DFT results

When an interstitial lithium atom in CaBiAlTiO6 (space group R3, #146) is calculated with the study of a defect (r2SCAN, against HSE06's band edges, with one trapped carrier's self-interaction removed), the formation energy of the defect with the Fermi level at mid-gap, under growth conditions that favour it is 2.00 eV and the mid-gap formation enthalpy ΔHf of the Li interstitial (Δμ_Li = 0 relative to the element) is -0.42 eV.

We ran the study of a defect (r2SCAN, against HSE06's band edges) on an interstitial hydrogen atom in bismuth copper oxysulfide (space group P4/nmm, #129) and found that its formation energy of the defect with the Fermi level at mid-gap, under growth conditions that favour it is 1.66 eV.

We ran the study of a defect (r2SCAN, against HSE06's band edges, with one trapped carrier's self-interaction removed) on barium-site silver in barium digermanate (space group Cmce, #64) and found that its formation energy of the defect with the Fermi level at mid-gap, under growth conditions that favour it is 1.43 eV.

We ran the study of a defect (r2SCAN+rVV10, against HSE06's band edges, with one trapped carrier's self-interaction removed) on an interstitial hydrogen atom in c-boron phosphide and found that its formation energy of the defect with the Fermi level at mid-gap, under growth conditions that favour it is 3.32 eV.

When an interstitial hydrogen atom in SrPbSIF (space group P4/nmm, #129) is calculated with the study of a defect (r2SCAN, against HSE06's band edges), the formation energy of the defect with the Fermi level at mid-gap, under growth conditions that favour it is 1.37 eV.

When an interstitial hydrogen atom in ordered Cd0.5Zn0.5Te0.5Se0.5 (space group R3m, #160) is calculated with the study of a defect (r2SCAN, against HSE06's band edges), the formation energy of the defect with the Fermi level at mid-gap, under growth conditions that favour it is 1.78 eV.

When an interstitial hydrogen atom in vacancy-ordered double perovskite cesium platinum iodide is calculated with the study of a defect (r2SCAN, against HSE06's band edges, with one trapped carrier's self-interaction removed), the formation energy of the defect with the Fermi level at mid-gap, under growth conditions that favour it is 1.35 eV.

We ran the study of a defect (r2SCAN, against HSE06's band edges) on an interstitial fluorine atom in Sc2WO6 (space group P2/c, #13) and found that its formation energy of the defect with the Fermi level at mid-gap, under growth conditions that favour it is 2.54 eV and its mid-gap formation enthalpy ΔHf of the F interstitial (Δμ_F = 0 relative to the element) is -0.51 eV.

When an interstitial hydrogen atom in NaLi2Sb (space group Fm-3m, #225) is calculated with the study of a defect (r2SCAN, against HSE06's band edges), the formation energy of the defect with the Fermi level at mid-gap, under growth conditions that favour it is 1.91 eV.

When an interstitial hydrogen atom in ordered BeSn0.5Si0.5As2 (space group P2221, #17) is calculated with the study of a defect (r2SCAN+rVV10, against HSE06's band edges), the formation energy of the defect with the Fermi level at mid-gap, under growth conditions that favour it is 1.87 eV.

When interstitial H in CuInSi2P4 (space group I-42m) is calculated with the study of a defect (r2SCAN, against HSE06's band edges), the formation energy of the defect with the Fermi level at mid-gap, under growth conditions that favour it is 1.76 eV.

We ran the study of a defect (r2SCAN+rVV10, against HSE06's band edges) on indium-site cadmium in InGa2Te3 (space group C2/m, #12) and found that its formation energy of the defect with the Fermi level at mid-gap, under growth conditions that favour it is 0.43 eV.

When interstitial H in BSe (space group R3m) is calculated with the study of a defect (r2SCAN+rVV10, against HSE06's band edges), the formation energy of the defect with the Fermi level at mid-gap, under growth conditions that favour it is 2.17 eV.

We ran the study of a defect (r2SCAN, against HSE06's band edges) on sulfur-site phosphorus in MgBe2S3 (space group Cmc21, #36) and found that its formation energy of the defect with the Fermi level at mid-gap, under growth conditions that favour it is 0.79 eV.

When an interstitial hydrogen atom in Cs2SiI6 (space group Fm-3m, #225) is calculated with the study of a defect (r2SCAN, against HSE06's band edges, with one trapped carrier's self-interaction removed), the formation energy of the defect with the Fermi level at mid-gap, under growth conditions that favour it is 0.82 eV.

We ran the study of a defect (r2SCAN, against HSE06's band edges) on an interstitial hydrogen atom in Ba5Nb2O9(O2) (space group C2/c, #15) and found that its formation energy of the defect with the Fermi level at mid-gap, under growth conditions that favour it is 0.40 eV.

We ran the study of a defect (r2SCAN, against HSE06's band edges, with one trapped carrier's self-interaction removed) on beryllium-site copper in MgBe3Te4 (space group Pmn21, #31) and found that its formation energy of the defect with the Fermi level at mid-gap, under growth conditions that favour it is -0.41 eV.

When an interstitial sodium atom in magnesium aluminate spinel (space group Fd-3m, #227) is calculated with the study of a defect (r2SCAN, against HSE06's band edges), the formation energy of the defect with the Fermi level at mid-gap, under growth conditions that favour it is 2.21 eV and the mid-gap formation enthalpy ΔHf of the Na interstitial (Δμ_Na = 0 relative to the element) is 2.18 eV.

When N on O's site in ScSbO3 (space group R3m) is calculated with the study of a defect (r2SCAN, against HSE06's band edges, with one trapped carrier's self-interaction removed), the formation energy of the defect with the Fermi level at mid-gap, under growth conditions that favour it is 3.16 eV.

We ran the study of a defect (r2SCAN, against HSE06's band edges, with one trapped carrier's self-interaction removed) on zinc-site lithium in CuZn14Ga3Al6TaV7N32 (space group P1, #1) and found that its formation energy of the defect with the Fermi level at mid-gap, under growth conditions that favour it is 0.56 eV.

When germanium-site indium in germanium arsenide (space group P-1, #2) is calculated with the study of a defect (r2SCAN, against HSE06's band edges), the formation energy of the defect with the Fermi level at mid-gap, under growth conditions that favour it is 0.78 eV.

When an interstitial hydrogen atom in BeGeAs2 (space group Pna21, #33) is calculated with the study of a defect (r2SCAN, against HSE06's band edges), the formation energy of the defect with the Fermi level at mid-gap, under growth conditions that favour it is 2.18 eV.

When oxygen-site nitrogen in ordered CuGa0.5Al0.5O2 (space group Pbcn, #60) is calculated with the study of a defect (r2SCAN, against HSE06's band edges, with one trapped carrier's self-interaction removed), the formation energy of the defect with the Fermi level at mid-gap, under growth conditions that favour it is 3.00 eV.

When nitrogen-site carbon in MgGaGeN3 (space group Cm, #8) is calculated with the study of a defect (r2SCAN, against HSE06's band edges), the formation energy of the defect with the Fermi level at mid-gap, under growth conditions that favour it is 2.27 eV.

When sulfur-site phosphorus in K3Y3AgMgGaSe3S6 (space group P1, #1) is calculated with the study of a defect (r2SCAN, against HSE06's band edges, with one trapped carrier's self-interaction removed), the formation energy of the defect with the Fermi level at mid-gap, under growth conditions that favour it is 1.57 eV.

When an interstitial copper atom in thulium oxyorthosilicate (space group P-1, #2) is calculated with the study of a defect (r2SCAN, against HSE06's band edges), the formation energy of the defect with the Fermi level at mid-gap, under growth conditions that favour it is 2.39 eV and the mid-gap formation enthalpy ΔHf of the Cu interstitial (Δμ_Cu = 0 relative to the element) is 2.39 eV.

We ran the study of a defect (r2SCAN+rVV10, against HSE06's band edges, with one trapped carrier's self-interaction removed) on aluminum-site zinc in Al2Te2Se (space group Cc, #9) and found that its formation energy of the defect with the Fermi level at mid-gap, under growth conditions that favour it is 0.08 eV.

We ran the study of a defect (r2SCAN, against HSE06's band edges) on Si on V's site in TlUVO6 (space group P21/c) and found that its formation energy of the defect with the Fermi level at mid-gap, under growth conditions that favour it is 1.55 eV.

When interstitial H in K2Au2TiTe4 (space group C222) is calculated with the study of a defect (r2SCAN+rVV10, against HSE06's band edges), the formation energy of the defect with the Fermi level at mid-gap, under growth conditions that favour it is 1.81 eV.

When an interstitial hydrogen atom in orthorhombic palladium diselenide (space group Pbca, #61) is calculated with the study of a defect (r2SCAN+rVV10, against HSE06's band edges), the formation energy of the defect with the Fermi level at mid-gap, under growth conditions that favour it is 1.46 eV.

We ran the study of a defect (r2SCAN, against HSE06's band edges) on an interstitial hydrogen atom in MgZn2N2 (space group P-3m1, #164) and found that its formation energy of the defect with the Fermi level at mid-gap, under growth conditions that favour it is 0.62 eV.

We ran the study of a defect (r2SCAN+rVV10, against HSE06's band edges, with one trapped carrier's self-interaction removed) on sulfur-site phosphorus in Rb3Li3Zn3TeS5 (space group Imm2, #44) and found that its formation energy of the defect with the Fermi level at mid-gap, under growth conditions that favour it is 0.56 eV.